Simulation summary

Sc2O2S(01-11) in No. 164 by DFT-r2SCAN -> surface energy γ 0.78 J m⁻²